| crystal | space group | case | method | remark | result |
|---|---|---|---|---|---|
| complexation of aqueous [TaF3(OH)2(H2O)] by HF to form [TaF4(OH)(H2O)] with loss of H2O | - | - | LC-ωPBE-D3(BJ)/SMD//B3LYP-D4 with no outer waters | not checked against measurements, and ωB97M-V/SMD's mean absolute error on binding constants is 8.1 log units | log10 of the equilibrium constant at 25 °C 8.9 |
| a-InGaZnO4 cooled at a rate of 3 × 10¹² K/s | - | In atom (with a share of the trapped electrons; neighbours O at 2.20, 2.22 and 2.24 Å; nearest metal Zn at 2.96 Å; 3.88 Å from the defect) at interstitial H (charge -1; as a hydroxyl; nearest metals Zn at 2.3 Å, Ga at 2.3 Å, In at 2.5 Å, Ga at 2.8 Å and In at 2.8 Å) | HSE06 on r2SCAN geometries | such values missed their lab check, which had only other elements; a learned potential made the glass; it may ionize in a larger cell; metals trap two of the electrons, and in HSE06 such forms are almost never as stable as charge +1 | quadrupole coupling C_Q of ¹¹⁵In -294 MHz; field-gradient asymmetry η 0.83 |
| MoOCp adsorbed on Mo(110) | - | - | rev-vdW-DF2 | - | shortest bond from adsorbate Mo to surface Mo 2.42 Å; shortest bond from adsorbate C to surface Mo 2.29 Å; shortest bond from adsorbate H to surface Mo 2.12 Å; shortest bond from adsorbate O to surface Mo 2.10 Å; longest Mo-C bond length within the adsorbate 2.40 Å; longest C-C bond length within the adsorbate 1.51 Å |
| gas-phase dissociation MgCl(NEt2)⁻ → Mg(NEt2) + Cl⁻ | - | - | ωB97M-V//ωB97X-D3(BJ) | not checked against measurements | dissociation energy at 0 K 1.87 eV |
| amorphous phase of Ga2O3 | - | reaction Ga-O + H2O → Ga-OH + H-O of one molecule with one Ga-O bond, one bond chosen as representative, 1.84 Å long, coordination 5 O at the attacked Ga and 3 Ga at the leaving O, angles to the bond at that O 99° and 129° | r2SCAN on r2SCAN+rVV10 geometries | not checked against measurements; a learned potential made the glass; other bonds change too; the search is unsure in glasses with a metal | energy of the molecule beside the bond before it reacts (relative to the free gas and the empty glass) -0.58 eV |
| SiO2 (amorphous, dried, strained and exposed Si, free OH: 1.4/nm²) | - | surface Si atom (bonded to 3 O, and to F of the adsorbate; 1.5 Å below the adsorbate-free surface's top heavy atom) beside reacted SiF4 (split into F3Si (on O) and F (on Si)), θ = 0.69 nm⁻² | r2SCAN ΔSCF on r2SCAN+rVV10 geometries | its lab check passed, but had no case like this; one small patch, and a learned potential made the glass; the surface is metastable, as it has a lower form; other products may be lower | core-level Si 2p3/2 binding energy (from the vacuum level of the adsorbate-free surface, calibrated to one measured line) 109.38 eV; core-level Si 2p3/2 binding-energy shift (relative to the substrate's own line) 0.57 eV; initial-state part of the Si 2p3/2 shift (relative to the substrate's own line) 0.26 eV; final-state (screening) part of the Si 2p3/2 shift (relative to the substrate's own line) 0.31 eV |
| diamond cubic Si | Fd-3m | interstitial Ti, charge +2, spin 1, about C3v symmetry, nucleus: Si with 4 Si at 2.35 to 2.36 Å, 4.51 Å from the atom with the most spin, mean of 6 alike | PBEsol on HSE06 geometries | - | net spin on the atom (in its Voronoi cell) 0.007 electrons |
| amorphous indium gallium zinc oxide (In:Ga:Zn = 1:4:1 in atomic ratio) with interstitial hydrogen | - | number of atoms: 174, sample index: 1 | HSE06 (relaxed in HSE06) | a learned potential made the glass; not checked against measurements; the RPA puts such levels lower in energy | transition level below conduction band (+1/-1, between each charge's most stable site, counting only the hydride at -1) -0.26 eV; transition level below conduction band (+1/-1, between each charge's most stable site) -0.26 eV |
| amorphous Si3N4 surface with 4.3 F/nm² and 4.3 NH/nm² | - | etch step (*N)2SiF2 + COF2(g) → (*N)SiF3 + *N(COF) (COF2 breaking the Si-N back bond; once the site has reacted with 1 HF), at the silicon atom that originally has 1.58 and 1.58 Å Si-F bonds and 1.72 and 1.74 Å Si-N bonds, losing the 1.72 Å bond, 1.16 nm² per cell | rev-vdW-DF2//r2SCAN+rVV10 | not checked against measurements; one patch of a glass that a learned potential made; one site of one small amorphous model; the surface is metastable, as it has a lower form | adsorption energy before reaction (negative if bound) -0.38 eV; reaction energy (from the separated reactants to the product, at the best site found) -1.45 eV |
| the gas-phase reaction Si(OCH3)3(CH2CH2CH3) + B(OH)(OSiH3)2 → Si(OCH3)2(CH2CH2CH3)(OB(OSiH3)2) + CH3OH | - | second reactant: a molecular model of boron's hydroxyl; surface modeled: silica | ωB97X-D3(BJ) | - | Si-O distance (new bond in the first product) 1.66 Å; Si-O Mayer bond order (new bond in the first product) 1.03; Hirshfeld charge on the Si at the reaction site in the first product 0.54 e; H-O distance (new bond in the second product) 0.96 Å; H-O Mayer bond order (new bond in the second product) 0.98 |
| Sc at the symmetric [1-210] tilt grain boundary with (10-11) boundary plane in hcp Ru | - | 1 solute atom per 0.66 nm² | GGA-PBEsol | the same calculation in r2SCAN missed its lab check | segregation energy from a substitutional site in bulk Ru (negative if bound) (most stable site) -0.49 eV |
| substrate-free HfO2 film with a thickness of 6 cation layers, cut parallel to the (001) plane of the polar Pca21 crystal | - | 1 by 2 cell, polar axis c, positive face gains 1 F⁻ and negative face has as many O swapped out for F per 52 Å² cell | r2SCAN+rVV10 | not checked against measurements | change from the bulk in the spacing between cation layers 1 and 2 (counted from the polarization's positive face) -1.9 %; change from the bulk in the spacing between cation layers 2 and 3 (counted from the polarization's positive face) 1.7 %; change from the bulk in the spacing between cation layers 3 and 4 (counted from the polarization's positive face) 0.6 %; change from the bulk in the spacing between cation layers 4 and 5 (counted from the polarization's positive face) 1.5 %; change from the bulk in the spacing between cation layers 5 and 6 (counted from the polarization's positive face) 0.6 % |
| bare W(110) | - | reaction HfI4 → HfI3* + I* at a full inhibitor layer of pyridine (bound by pyridine → C5H4N* + ½ H2; 4.7 per nm²), less one molecule per cell,, 1.48 nm² cell | r2SCAN+rVV10 | the inhibitors move aside, over an unknown barrier | Bader charge of the reacting Hf atom at the transition state 2.22 e; Bader charge of the reacting I atom at the transition state -0.39 e |
| surface reaction of acac ligands with adsorbed N2H4 to adsorbed Hacac and NH2NH on Ir(211) | - | Hacac: acetylacetone (enol), acac: acetylacetonate | harmonic transition-state theory on r2SCAN+rVV10//rev-vdW-DF2 | the same calculation in rev-vdW-DF2 missed its lab check on barriers | log10 of the forward rate constant in s⁻¹ (200 °C, per site at unit coverages) 1.2; log10 of the forward rate constant in s⁻¹ (300 °C, per site at unit coverages) 3.3; log10 of the forward rate constant in s⁻¹ (400 °C, per site at unit coverages) 4.9; log10 of the backward rate constant in s⁻¹ (300 °C, per site at unit coverages) 4.6 |
| amorphous In-Ga oxide (In:Ga = 3:1) | - | In atom (bonded to 6 O; 3.84 Å from the defect) at an O vacancy (charge 0; the missing O was bonded to 1 In and 2 Ga; nearest metals Ga at 1.6 Å, Ga at 1.9 Å, In at 2.0 Å, Ga at 3.2 Å and In at 3.2 Å) | HSE06 on r2SCAN geometries | such values missed their lab check, which had only other elements; a learned potential made the glass | quadrupole coupling C_Q of ¹¹⁵In -197 MHz |
| hydroxylated rutile SnO2(110), with 4.7 terminal OH and 4.7 bridging OH per nm² | - | reaction OH* + MeSO3H → O3SMe* + H2O (surface group's replacement), 1.29 nm² cell | transition-state theory on RPBE//r2SCAN+rVV10 | not checked against measurements; sensitive to the slab's thickness | log10 of the rate of crossing the barrier in s⁻¹ (from the gas at 1 Torr, per free site, 100 °C) -9.0; log10 of the rate of crossing the barrier in s⁻¹ (from the gas at 1 Torr, per free site, 200 °C) -7.1; log10 of the rate of crossing the barrier in s⁻¹ (from the gas at 1 Torr, per free site, 300 °C) -5.9; log10 of the rate of crossing the barrier in s⁻¹ (from the gas at 1 Torr, per free site, 400 °C) -5.1; log10 of the rate constant of crossing the barrier in s⁻¹ (from an intermediate, 100 °C) 2.0; log10 of the rate constant of crossing the barrier in s⁻¹ (from an intermediate, 200 °C) 4.2 |
| adsorbed C2H2 on the Si-terminated (011) facet of IrSi (axes chosen so that b < a < c) | - | - | optB88-vdW//rev-vdW-DF2 | the same calculation in rev-vdW-DF2 missed its lab check | adsorption energy (negative if bound) -2.11 eV; formation energy (against CH4(g) and H2(g)) 2.32 eV |
| 3-layer WS2 with AbA BcB AbA stacking | - | planes listed from the bottom, A/B/C for anions, vertical displacement field given as D/ε0, positive values point upward, coordinates frozen, lower vacuum potential subtracted from upper, not counting the external field's own drop | r2SCAN+rVV10 | not checked against measurements | electrostatic potential step at -2 V/nm -3059.1 mV; electrostatic potential step at -1 V/nm -1529.4 mV; electrostatic potential step at -0.4 V/nm -611.8 mV; electrostatic potential step at 0 V/nm 0.0 mV; electrostatic potential step at 0.4 V/nm 611.8 mV; electrostatic potential step at 1 V/nm 1529.4 mV |
| α-aluminum oxide | R-3c, no. 167 | C_Al–O_i complex, charge 0, spin 1/2, about C1 symmetry, nucleus: Al with 6 O at 1.80 to 2.02 Å, 1.86 Å from the atom with the most spin | HSE | this charge is never the stable one | net spin on the atom (in its Voronoi cell) -0.004 electrons; net s spin on the atom (in its PAW sphere) -0.001 electrons; net p spin on the atom (in its PAW sphere) -0.003 electrons; net d spin on the atom (in its PAW sphere) -0.001 electrons |
| substrate-free ZrO2 film with a thickness of 7 cation layers, cut parallel to the (101) plane of the polar Pca21 crystal | - | without surface passivation, polar axis along [001] | r2SCAN+rVV10 | not checked against measurements; includes the effect of the field from its faces' net charge; it may have no barrier to the lower form; only metastable | excess stress per face along the cell's 5.06 Å edge (positive if tensile) -2.71 N/m; excess stress per face perpendicular to the cell's 5.06 Å edge (positive if tensile) 2.13 N/m; magnitude of the shear excess stress per face along the cell's 5.06 Å edge 0.20 N/m |
| dissociation of gas-phase WOCl4⁺ into WOCl3⁺ and Cl | - | - | ωB97M-V//ωB97X-D3(BJ) | not checked against measurements | dissociation energy at 0 K 0.53 eV |
| single Cu adatom on bare Si0.5Ge0.5(100), with buckled dimers (p(2×2)) | - | not reacted with the substrate | HSE06+D3(BJ)//r2SCAN+rVV10 | the same calculation in r2SCAN+rVV10 missed its lab check; the program warned about an electronic state | binding energy against the free atom (positive if bound) 2.55 eV |
| LaPd2Si2 | I4/mmm, no. 139 | r2SCAN-relaxed structure | PBEsol + Boltzmann transport with a constant mean free path | not checked against measurements | transverse orbital magnetoresistance Δρ/ρ (averaged over three axes, with field times mean free path at 100 T nm) 0.78 %; transverse orbital magnetoresistance Δρ/ρ (averaged over three axes, with field times mean free path at 1000 T nm) 21 %; longitudinal orbital magnetoresistance Δρ/ρ (averaged over three axes, with field times mean free path at 100 T nm) 0.25 %; longitudinal orbital magnetoresistance Δρ/ρ (averaged over three axes, with field times mean free path at 1000 T nm) 9.6 % |
| Ti-substituted Pca2₁ Hf0.5Zr0.5O2, 6.25% of cation sites | - | (111) epitaxial film, biaxial strain of -1%, alloy modelled by one Hf15Zr15Ti2O64 SQS, spatially uniform switching where the spacer layers turn polar and the polar layers turn into spacers | r²SCAN | not checked against measurements; another path to the same state is lower | switching barrier 52.4 meV per formula unit |
| Hf0.5Zr0.5O2:Al (6.25 cat%) in the monoclinic P21/c phase with compensating V_O on 1.56% of sites | - | stress-free, Hf15Zr15Al2O63 SQS supercell, one configuration | r2SCAN+rVV10 | - | effective coordination number of O 3.3; mean bond length of O 2.112 Å |
| gas-phase dissociative electron attachment e⁻ + Hf(NHMe)4 → Hf(NHMe)3⁻ + NHMe | - | - | B2GP-PLYP-D3(BJ)//ωB97X-D3(BJ) | not checked against measurements | thermochemical threshold energy at 0 K 4.07 eV |
| 4H-silicon carbide | - | point defect Ir_i, spin state with total moment 1 μB for defect charge 0 and 0 μB for defect charge -1 | r²SCAN | such barriers missed their lab check, and real ones can be far lower | classical capture barrier from the configuration-coordinate curves (electron capture at charge 0) 0.20 eV; Marcus capture barrier (electron capture at charge 0) 0.15 eV; Marcus capture barrier (hole capture at charge -1) 0.69 eV |
| gas-phase AlH(NiPr2) fragmentation yielding AlH and NiPr2 | - | - | PBE0-D3(BJ)//ωB97X-D3(BJ) | not checked against measurements | bond dissociation energy at 0 K 2.46 eV |
| subsurface interstitial N under the Si-terminated MnP-type RhSi(011) surface | - | axes b < a < c, 1.3 N atoms/nm², most stable site 2.15 to 4.3 Å deep | rev-vdW-DF2 | a whole plane shifted sideways, so it may depend on the slab's size | largest displacement of a host atom 0.67 Å; strain energy of the host lattice 1.66 eV |
| the gas-phase reaction HfCl3(NiPr2) → HfCl3(NHiPr) + propene | - | - | PBE0-D3(BJ) | - | magnitude of the transition state's imaginary frequency 1262 cm-1; C-H distance in the transition state (breaking bond) 1.222 Å; N-C distance in the transition state (breaking bond) 2.521 Å; N-H distance in the transition state (forming bond) 1.644 Å |
| amorphous InGaZnO_x (In/Ga/Zn molar ratio 1/3/6) | - | Zn atom (bonded to 4 O; 3.31 Å from the defect) at an O vacancy holding one H (charge +1; as H on metal; the missing O was bonded to 2 Ga and 2 Zn; nearest metals Ga at 1.9 Å, Zn at 2.1 Å, Zn at 2.5 Å, Ga at 3.0 Å and Zn at 3.1 Å) | r²SCAN | such values missed their lab check; a learned potential made the glass | quadrupole coupling C_Q of ⁶⁷Zn 24.9 MHz; field-gradient asymmetry η 0.65 |
| cleavage of the Si–O bond by aqueous H2PO4⁻ in the Si(OH)3-OSiH3 cluster model of SiO2 | - | associative pathway, 3 additional explicit waters, etchant concentration 1 mol/L | ωB97M-V/SMD//B3LYP-D4 | this method missed its lab check; in ωB97M-V/SMD it lies below a neighboring minimum, so is no barrier from that side | Gibbs energy of the third transition state relative to the separated reactants (Si-O breaks, 25 °C) 61.1 kJ/mol |